Simulation summary

Crystal	Space group	Theory	States at the Fermi level [per eV per atom]
Mg2RuGe2	C2/m, no. 12	r²SCAN	0.41
Ba3CuGa4	Pmmn, no. 59	r²SCAN	0.36
YMg8Ag4	I4/mmm, no. 139	r²SCAN	0.47
ScCuBi2	P4/nmm, no. 129	r²SCAN	0.32